DFT results

At the DFT-LDA level, cadmium sulfide (space group #186) (under +2.4% shear between [11-20] and [1-100]) shows a conduction-band effective mass of 0.08 m0. In the lab, unstrained CdS (phase not stated) shows an electron mass of 0.21 m_e (weighted average over directions). According to optB88-vdW, Al2AsInP2 (space group #156) (remark: doubtful) has a conduction-band effective mass of 0.12 m0.